{"formula": "Zr5TaSb2", "sg": "C2/c", "case": "neutral V_Ta, 32-atom cell, chemical potentials of the pure elements", "xc": "GGA-PBEsol", "E_f [eV]": 2.29}